Simulation summary

## Ba2AlMoO6 (C2/m)
r2SCAN+U results
magnetic moment per atom: 0.00 Bohr magnetons per atom

## Zr3Au2Zn7 (R-3m)
DFT (r2SCAN) results
magnetic moment per atom: 0.20 Bohr magnetons per atom